DFT results

1. Na2YGaCl6 [R3]: r2SCAN+rVV10 electron effective mass 2.80 m_0
2. Ba2TaO4 [No. 139]: r²SCAN unscreened plasma energy of the conduction electrons 3.40 eV, minimum principal-axis bare plasma energy ħω_p,min 2.44 eV, lowest plasmon energy 1.96 eV, above-plasmon transparency window width 3.04 eV, percentage of solar radiation absorbed by an opaque slab 56 %, light transmittance τv of a 10 nm layer 95 %
3. LaMn2Pt3 [No. 191]: r²SCAN calculated band-gap energy (incl. SOC) 0.00 eV
4. ScRhPdZn [No. 216]: r²SCAN ε2 at 0.5 eV excluding the intraband (Drude) term 76, ε2 at 0.75 eV excluding the intraband (Drude) term 41, ε2 at 1 eV excluding the intraband (Drude) term 33, ε2 at 1.25 eV excluding the intraband (Drude) term 32, ε2 at 1.5 eV excluding the intraband (Drude) term 25, ε2 at 2 eV excluding the intraband (Drude) term 16
5. C10H10FN2O2V [No. 15]: r2SCAN+rVV10 E_hull 210 meV atom⁻¹, cohesive energy of the solid 5.10 eV/atom, density ρ 1.73 g/cm³
6. Mo2Mn3Si [No. 194]: r²SCAN Drude plasma frequency 2.11 eV, rms band velocity at the Fermi level 1.78 ×10⁵ m/s, λ × ρ0 21.4 ×10⁻¹⁶ Ω m², minimum plasma frequency 1.77 eV, maximum plasma energy ħω_p 2.66 eV, figure of merit ρλ along the optimal transport axis 14.3 ×10⁻¹⁶ Ω m²
7. RbK2ZrF7 [No. 8]: r²SCAN electron effective mass 0.86 m_0
8. YCoGe2 [No. 63]: r²SCAN orbital-resolved DOS at EF for Y 4d (eV⁻¹ per Y atom) 0.45, orbital-resolved DOS at EF for Co 3d (eV⁻¹ per Co atom) 0.72, orbital-resolved DOS at EF for Ge 4s (eV⁻¹ per Ge atom) 0.030, orbital-resolved DOS at EF for Ge 4p (eV⁻¹ per Ge atom) 0.20
9. MnNi9Al2 [No. 123]: r²SCAN net magnetization 0.64 T, spin polarisation P(EF) -33 %
10. La2AgAl3 [No. 8]: r²SCAN number of 3p electrons per aluminum atom in filled states 2.2, occupied Al 3p band center relative to the Fermi level -2.31 eV
11. BiMn2O2(AsO4) [Pnma]: r2SCAN+U B/G 2.64, longitudinal sound velocity 4.81 km s⁻¹, shear wave velocity 2.41 km s⁻¹, Debye velocity 2.71 km s⁻¹, TD 335 K, κ_min 0.92 W/m-K
12. RbSrZnBr5 [No. 15]: r2SCAN+rVV10 conduction-band effective mass along b 0.39 m_0, electron effective mass at 13° from the normal to the bc plane 0.40 m_0, electron effective mass at 13° from the c axis 0.45 m_0
13. TiMoGaC [No. 187]: r²SCAN number of 4p electrons per gallium atom in filled states 2.2, occupied Ga 4p band center relative to the Fermi level -3.23 eV, number of 2p electrons per carbon atom in filled states 3.2, occupied C 2p band center relative to the Fermi level -4.75 eV
14. TaNbVRh [No. 99]: r²SCAN magnetic moment 0.08 μB/atom
15. Y4SeS3 [No. 221]: r²SCAN formation energy per atom -2.18 eV/atom
16. LaPdAl4Ge2 [No. 166]: r²SCAN ε2 at 0.5 eV excluding the intraband (Drude) term 23, ε2 at 0.75 eV excluding the intraband (Drude) term 28, ε2 at 1 eV excluding the intraband (Drude) term 17, ε2 at 1.25 eV excluding the intraband (Drude) term 16, ε2 at 1.5 eV excluding the intraband (Drude) term 13, ε2 at 2 eV excluding the intraband (Drude) term 26
17. Y2GeSe4 [No. 227]: r2SCAN+rVV10 electron effective mass 0.58 m_0
18. Sc3ZrNi2 [No. 26]: r²SCAN Drude plasma frequency 2.39 eV, rms band velocity at the Fermi level 2.05 ×10⁵ m/s, λ × ρ0 19.1 ×10⁻¹⁶ Ω m², minimum plasma frequency 2.13 eV, maximum plasma energy ħω_p 2.80 eV, figure of merit ρλ along the optimal transport axis 13.6 ×10⁻¹⁶ Ω m²
19. SrCo2Si2 [No. 70]: r²SCAN Co quadrupolar coupling magnitude 29.7 MHz, Co NQR frequency ν_NQR (highest line) 6.20 MHz, principal component of the electric field gradient at the silicon site 5.48 ×10²¹ V/m², η of the EFG at Si 0.53
20. ZrRhCuSn [No. 216]: r²SCAN Drude plasma frequency 1.11 eV, rms band velocity at the Fermi level 1.96 ×10⁵ m/s, λ × ρ0 81.4 ×10⁻¹⁶ Ω m²
21. D023 ZrAl3 [I4/mmm]: r²SCAN orbital-resolved DOS at EF for Zr 4d (eV⁻¹ per Zr atom) 0.55, orbital-resolved DOS at EF for Al 3p (eV⁻¹ per Al atom) 0.10
22. Cu3GeF8 [No. 21]: r2SCAN+U net magnetization 0.071 T, spin polarisation P(EF) -100 %
23. C3H8MnN2O6 [No. 33]: r2SCAN+U+rVV10 magnetic moment 0.00 μB/atom
24. Ca3Mg9Ag2 [No. 71]: r²SCAN hyperbolic bandwidth 0.00 eV, mean imaginary dielectric constant ε₂ due to interband transitions at wavelengths of 800 to 2500 nm 38